First-principles data

CCoLa$_2$Pd (space group P4/mmm, tetragonal), neutral vacancy on the lanthanum sublattice (VLa), 30-atom cell, μ$_i$ = μ$_i$(pure element)
functional: HSE06
remark: doubtful: it includes the strain energy of another functional's geometry
energy of formation: 2.87 eV

Co$_2$Cu$_3$Pt$_2$(100) (space group C2/m, monoclinic), 10.2 Å thick layer
functional: HSE06
calculated band gap E$_g$: 0.00 eV

Al$_2$CO (space group I$\bar{4}$2d, tetragonal)
functional: PBEsol
bulk modulus B: 160 GPa

Al$_3$Ru$_2$ (space group I4/mmm, tetragonal), silver at the ruthenium position (AgRu), 1 out of 10
functional: mBEEF
electronic density of states near the Fermi level (within about 0.4 eV): 0.226 states/eV per atom